Computed values

1. La-doped, O-deficient tetragonal ZrO2 (P42/nmc) with La on 12.5% of cation sites and compensating vacancies on 3.12% of O sites, clamped to the polar phase's (001) plane at -2% biaxial strain, in its own lowest orientation, one quasi-random Zr28La4O62 cell: HSE06 on r²SCAN+rVV10 geometries (remark: the same calculation in r2SCAN+rVV10 missed its lab check) energy difference ΔE w.r.t. the monoclinic (m) film -42.5 meV per formula unit
2. Al/Ta co-doped tetragonal HfO2 (P42/nmc) with 6.25% Al and 6.25% Ta on the cation sites, clamped to the polar phase's (001) plane at +2% biaxial strain, in its own lowest orientation, one quasi-random Hf28Al2Ta2O64 cell: LDA (remark: the same calculation in r2SCAN+rVV10 missed its lab check; the tetragonal cell is distorted, and is tetragonal only on average) energy difference ΔE w.r.t. the monoclinic (m) film 104.1 meV per formula unit